Computed values

Measurements on undoped LiNbO3 (R3c) find a band gap of 4.0 eV (approximate). At the evGW0@PBEsol level, Cu_Li in ferroelectric LiNbO3 (7.14% Cu) shows a calculated largest gap near EF of 3.596 eV and a calculated highest occupied to lowest unoccupied eigenvalue gap of 3.596 eV. At the HSE12s level, Te_Se (3-fold site) in TiSe5 (Cmcm) (10% Te) (remark: doubtful: the k-points may have missed a band edge, or a crossing of bands) shows a calculated highest occupied to lowest unoccupied eigenvalue gap of 0.097 eV. According to HSE03, Ni3Sb (Pm-3m) has a DOS near EF (about ±0.2 eV) of 0.615 states/eV per atom and an average electron speed at the Fermi level of 4.716 10⁵ m/s. According to DFT (PBEsol), a neutral C-on-N antisite (next to 6 Ta) in TaMoCN (P3m1) (32-atom cell, from the pure elements) has a formation enthalpy of 2.05 eV.